formula, space group, case, method, remark, result
amorphous InGaZnO4, -, "Zn atom (neighbours O at 1.88, 1.92, 1.96 and 2.02 Å; H at 1.98 Å; nearest metal Zn at 3.04 Å; 1.98 Å from the defect) at interstitial H (charge 0; as H on metal; nearest metals Zn at 2.0 Å, Ga at 2.3 Å, Ga at 2.5 Å, Zn at 2.6 Å and Zn at 2.7 Å)", LAK on r2SCAN geometries, a learned potential made the glass; the structure isn't a minimum in HSE06; the isotropic part lacks core polarization; this form is never the stable one in HSE06, isotropic ⁶⁷Zn hyperfine coupling -49.6 MHz; principal ⁶⁷Zn hyperfine value (smallest in size) -38.6 MHz; principal ⁶⁷Zn hyperfine value (middle in size) -48.8 MHz; principal ⁶⁷Zn hyperfine value (largest in size) -61.3 MHz
Mg at the coincidence interface of Cu(111) with Ru(0001), -, "one solute atom per 0.72 nm², matched at 13:12 surface cells, rotated by 16.1°, Ru strained by -2.7% and -2.7%", DFT-PBEsol, "the same calculation in r2SCAN missed its lab check; an idealized interface, with no sites tried inside the Ru; the conductor would break within itself first", Rice-Wang change in the work of separation per solute atom (negative if embrittling) (solute on the Ru fracture surface) -0.47 eV
beta-Ga2O3, C2/m, "vanadium (V, which isn't a vacancy) on Ga's site, on the 4i site with 6 O neighbours at a mean 2.00 Å", DFT (r2SCAN), -, "unpaired electrons (charge +2) 0.0; unpaired electrons (charge +1) 1; unpaired electrons (charge 0) 2; local moment on the V atom (charge +1, in its PAW sphere) 1.00 μB; local moment on the V atom (charge 0, in its PAW sphere) 1.84 μB"
"loss of one O atom from adsorbed O3 to the Ir(211) surface, leaving O2* and O*", -, -, rev-vdW-DF2, "this method missed its lab check; it probably has a faster way to split; no saddle, as the path falls straight to the products", energy of the proposed path's top relative to the gas-phase reactant -3.57 eV